First-principles data

[r²SCAN+U] BFeNi2O5 (Pbam), (201) surface plane, top layer a half-occupied layer of Ni, then 5 O, from the bulk band edges: electron affinity χ = 4.1 eV
[r²SCAN+U] O9P2SrV2 (Pnma), (100) surface plane, top layer Sr, then O, a half-occupied layer of O and P, from the bulk band edges: electron affinity χ = 1.9 eV
[DFT-r2SCAN] LaO6RhSr3 (R-3c), (01-12) surface plane, top layer a half-occupied layer of SrLa, then O, from the bulk band edges (remark: The ionisation energy lies outside the usual range, so it may be wrong): electron affinity χ = -0.8 eV
[DFT-r2SCAN] barium selenite (BaSeO3) (P2_1/m), (11-1) surface plane, top layer O, then SeO, from the bulk band edges: electron affinity χ = 1.6 eV